DFT results

Task: estimate the r²SCAN result for ordered Rb0.75Na0.25I (Cmmm, #65).
Answer: low-frequency dielectric constant 6.8

Q: What does PET-MAD-S 1.6 (machine-learned potential) give for ordered In0.6Al0.4Sb0.2As0.8 (R3m, #160)?
A: The softest optical mode frequency at q = 0 (negative if unstable) is 31.43 cm^-1, the Tr(κL)/3 at 300 K is 10.65 W/mK, the κph(300 K) perpendicular to the c axis is 13.22 W/mK, the c-axis lattice thermal conductivity at 300 K is 5.507 W/mK and the isotopically pure lattice thermal conductivity κ_pure at 300 K, averaged over x, y and z is 10.66 W/mK.

Task: estimate the LAK result for KCP (Cc, #9).
Answer: cell volume per atom 29.4 A^3/atom

Q: What does GGA-PBEsol give for ZnAgPt2 (Pmm2, #25)?
A: The bulk resistivity at room temperature is 6.3 uOhm cm.

Q: What does GGA-PBEsol give for MgGe4O9 (C2, #5)?
A: The cell volume per atom is 11.5 A^3/atom.

Q: What does PET-MAD-S 1.6 (machine-learned potential) give for CdCsAs (C2/m, #12) (remark: doubtful: it relaxed to a cell whose proportions differ from the given one's by over 8%)?
A: The isotropic shear modulus μ (Hill approximation) is 10.15 GPa, the aggregate Young's modulus Y (VRH) is 25.80 GPa, the VRH Poisson's ratio is 0.271, the isotropic aggregate VP is 2.615 km s⁻¹, the transverse sound velocity vt of the polycrystalline aggregate is 1.466 km s⁻¹ and the θD from elastic constants is 145.1 K.

Task: estimate the PET-OMat-S (machine-learned potential) result for AgCuBaGeS3Se (P1, #1).
Answer: cell volume per atom 24.8 A^3/atom

Task: estimate the GGA-PBEsol result for ordered Sc4ZrZn0.5Hg0.5 (I4/mmm, #139).
Answer: cell volume per atom 22.0 A^3/atom

Q: What does HSE give for BN (Fmm2, #42) (-1% (010) biaxial strain)?
A: The calculated bandgap is 4.68 eV.
In the lab, unstrained BN (hexagonal, P63/mmc) shows a band gap of 5.97 eV (bulk).

Q: What does HISS give for RbBrF2 (R-3m, #166)?
A: The elastic tensor component C44 is -0.22 GPa.

Q: What does HISS+SOC give for BeSiBi2 (I-42d, #122)?
A: The calculated bandgap is 0.28 eV.

Q: What does AM05 give for Al2AuPdTa2 (C2/m, #12)?
A: The cell volume per atom is 15.6 A^3/atom.

Task: estimate the GGA-PBEsol result for HfTi4NbN6 (P4/mmm).
Answer: cell volume per atom 9.9 A^3/atom

Task: estimate the rVV10 result for CdAt2 (R-3m, #166) (under 2 GPa) (remark: without LO-TO splitting).
Answer: highest Γ-point phonon frequency 121 cm^-1

Task: estimate the HSE result for CdAu3Y4 (P4/mmm, #123) (constrained to the Y4Au3Zn lattice).
Answer: calculated bandgap 0.00 eV

Task: estimate the GGA-PBEsol result for Al3GaYN5 (Imm2, #44).
Answer: cell volume per atom 11.9 A^3/atom

Task: estimate the GGA-PBEsol result for TcLiRb2O4 (I-4, #82).
Answer: elastic tensor component C33 49.58 GPa, elastic tensor component C44 19.87 GPa, VRH Poisson's ratio 0.281, isotropic aggregate VP 4.035 km s⁻¹, transverse sound velocity vt of the polycrystalline aggregate 2.227 km s⁻¹ and θD from elastic constants 290.4 K

Task: estimate the GGA-PBEsol result for ordered Ga0.5Al0.5P0.5Sb0.5 (P-4m2, #115) (under 3 GPa) (remark: without LO-TO splitting).
Answer: highest Γ-point phonon frequency 412 cm^-1

Q: What does BLYP give for ZrY2N3 (P-3m1, #164)?
A: The calculated bandgap is 0.00 eV.

Task: estimate the r²SCAN result for ordered GaP0.75As0.25 (R3m, #160) (remark: without LO-TO splitting).
Answer: highest Γ-point phonon frequency 382 cm^-1

Q: What does r²SCAN give for MgCN2 (Pnma, #62)?
A: The cell volume per atom is 10.5 A^3/atom.

Q: What does GGA-PBEsol give for SnThCs2S4 (P2/m, #10)?
A: The enthalpy of formation is -1.40 eV per atom.

Task: estimate the PET-OMAD-S (machine-learned potential) result for Cu4PtCa (P-6m2, #187).
Answer: enthalpy of formation -0.29 eV per atom

Task: estimate the HSE03 result for fluorite-type Sn2Pt.
Answer: electronic DOS in a window of about ±0.2 eV centered on the Fermi energy 0.285 states/eV per atom and ⟨vF⟩ 10.29 10⁵ m/s

Q: What does LDA give for CdNaPO4 (I-4, #82) (+3% (100) biaxial strain)?
A: The strain energy is 5.622 meV/atom and the ⟨σ∥⟩ (tension positive) is 2.016 GPa.

Task: estimate the MS0 result for WMoRhAl9 (P312).
Answer: cell volume per atom 14.9 A^3/atom

Task: estimate the MACE-MPA-0 (machine-learned potential) result for GaNiBa (P63/mmc, #194).
Answer: enthalpy of formation -0.24 eV per atom

Q: What does LDA give for PbN3Cl (P21/m) (+0.8% uniaxial strain along [001])?
A: The calculated smallest valence-to-conduction band gap at the same k-point is 2.796 eV.

Task: estimate the r2SCAN+D3(BJ) result for MoRe2S4SeTe (Cm, #8) (remark: doubtful: the gap is so narrow that the bands may be inverted).
Answer: electron effective mass m* 0.80 mₑ

Q: What does MS2 give for Ir2InPb (P4/mmm) (remark: doubtful: it includes the strain energy of another functional's geometry)?
A: The enthalpy of formation is 0.25 eV per atom.

Q: What does r2SCAN+D3(BJ) give for InSnRbBr4Cl2 (C2, #5)?
A: The cell volume per atom is 36.0 A^3/atom.

Task: estimate the AM05 result for LaAlGa2O6 (R-3).
Answer: cell volume per atom 12.6 A^3/atom